| Crystal | Symmetry | Case | Method | Lattice constant a [Å] | Lattice constant b [Å] | Lattice constant c [Å] | Density [g/cm³] | Mean distance to the nearest neighbour [Å] | Shortest distance from P to its first shell of neighbours [Å] |
|---|---|---|---|---|---|---|---|---|---|
| In3GaP4 | Cm, #8 | ε_biax = +0.75% in the (001) plane | DFT (PBE) | 15.43 | 4.155 | 7.131 | 4.429 | 2.492 | 2.425 |